DFT results

GAM predicts that a (110)-oriented surface of InNiPdZn in F-43m, #216 (10.9 Å film) has a surface energy of 1.10 J/m2.
r2SCAN gives the (110) surface of Sc3Au2Cu in P4/mmm (9.4 Å film) a work function Φ of 3.65 eV.